tetragonal TiCu2Rb2S4 [P42/mcm, No. 132], +0.5% (001) biaxial strain by GGA-PBEsol (remark: doubtful) -> hole mass (harmonic mean over directions) 1.176 m_e
cubic Hg3SnS4 [P-43m, No. 215], +1% (001) biaxial strain by GGA-PBEsol (remark: doubtful: the gap is so narrow that the bands may be inverted) -> hole mass (harmonic mean over directions) 0.975 m_e
monoclinic Zn4HgS2Te3 [Cm, No. 8], -0.75% (001) biaxial strain by r²SCAN -> hole mass (harmonic mean over directions) 0.224 m_e, energy relative to the unstrained cell 0.871 meV/atom, mean in-plane stress, positive in tension -0.668 GPa
rhombohedral CdAt2 [R-3m, No. 166] by r²SCAN+rVV10 -> hole mass (harmonic mean over directions) 0.644 m_e
rhombohedral carbon dioxide [R-3c, No. 167], at 1 GPa by LMBJ (remark: doubtful) -> hole mass (harmonic mean over directions) 6.628 m_e
Ba2CaB2Se6 [C2/m] by GGA-PBEsol (remark: doubtful) -> hole mass (harmonic mean over directions) 0.522 m_e
tetragonal CuPN2 [I-42d, No. 122], ε_[001] = -2.4%, uniaxial by mBJ (remark: doubtful) -> hole mass (harmonic mean over directions) 3.372 m_e
BaIn2SnO6 [R-3] by HLE17 (remark: doubtful) -> hole mass (harmonic mean over directions) 3.088 m_e
monoclinic C10H24P2O4 [C2/m, No. 12], at 2 GPa by rev-vdW-DF2 (remark: doubtful) -> hole mass (harmonic mean over directions) 2.466 m_e
In5Br4I [C2/m], +2.4% shear strain between [001] and [010] by WC (remark: doubtful) -> hole mass (harmonic mean over directions) 0.231 m_e
NaAs3O4I2 [Amm2], at 2 GPa by PBEsol+D3(BJ) -> hole mass (harmonic mean over directions) 0.521 m_e
cubic PbWO4 [P213, No. 198], lattice fixed to that of WSnO4 by r²SCAN -> hole mass (harmonic mean over directions) 4.344 m_e